DFT results

Formula	Symmetry	Case	Method	Bader charge on Fe in the most stable configuration [e]	μ(Fe) in the lowest-energy state [μB]	ΔV_rel (ground state) [Å3]	Shortest Fe-Ru distance in the lowest-energy state [Å]	Shortest Fe-Si distance in the lowest-energy state [Å]
RuSi	Pm-3m	vacancy-mediated migration of Fe, on the Si sublattice, in a pair with one Si vacancy	r2SCAN meta-GGA	0.70	3.22	-5.2	2.55	2.87